Calculated properties

amorphous SiO2 surface with an OH density of 4.1 nm⁻², etch step (*O)3SiF + HF(g) + H2O(g) → (*O)2SiF2 + *OH + H2O(g) (HF breaking the Si-O back bond, with H2O as the proton's relay), initial Si site coordination: 1 F at 1.58 Å + 3 O at 1.60/1.61/1.63 Å, A_cell = 1.45 nm²
functional: rev-vdW-DF2//r²SCAN+rVV10
remark: r2SCAN+rVV10 missed its lab check on barriers; one patch of a glass that a learned potential made; one site of one small amorphous model; the reference surface relaxed to a lower form; the surface is metastable, as it has a lower form
activation energy from the adsorbed state: 0.80 eV
TS energy relative to separated reactants: -0.33 eV
reverse barrier from the adsorbed products: 1.63 eV

otherwise clean Si(001)-2×1 under +3.0% in-plane strain, reaction Cl* + H* → HCl(g) (recombinative desorption) at the two atoms of one dimer (Si-Cl and Si-H), 2.51 nm² surface cell
functional: HSE06-D3(BJ)//r²SCAN+rVV10
remark: r2SCAN+rVV10 missed its lab check on barriers; a bare dimer is flat rather than buckled in some state; no saddle was found; on this stretched face a flat dimer may be lower
E_a: 2.92 eV